Within HSE, the point defect Pd_Ti in rutile titanium dioxide (#136) (overall spin moment 1 μB when the defect charge is +1, 0 μB when it is 0) (remark: the same atoms are lower as another defect; depends on the cell's size; such barriers missed their lab check, and real ones can be far lower) is found to have a classical capture barrier from the configuration-coordinate curves (electron capture at charge +1) of 1.51 eV.

Interstitial O in wurtzite AlN (P63mc) (net spin 1 μB at charge -1 and 0 μB at charge -2, in a metastable form at charge -1) was studied in HSE (remark: one charge is never the lowest (negative U); such barriers missed their lab check, and real ones can be far lower), where its classical capture barrier from the configuration-coordinate curves (electron capture at charge -1) equals 0.34 eV and its Marcus capture barrier (electron capture at charge -1) equals 0.71 eV.

The point defect Fe_i in α-aluminum oxide (overall spin moment 2 μB when the defect charge is +4, 1 μB when it is +3) was studied in DD-r2SCAN (remark: an unsure charge correction; such barriers missed their lab check, and real ones can be far lower), where its classical capture barrier from the configuration-coordinate curves (hole capture at charge +3) equals 0.00 eV and its Marcus capture barrier (hole capture at charge +3) equals 0.00 eV.

The point defect W_C in cubic carbon (#227) (overall spin moment 1 μB when the defect charge is +1, 2 μB when it is 0) was studied in r²SCAN (remark: from an extrapolated curve; such barriers missed their lab check, and real ones can be far lower), where its classical capture barrier from the configuration-coordinate curves (hole capture at charge 0) equals 2.35 eV.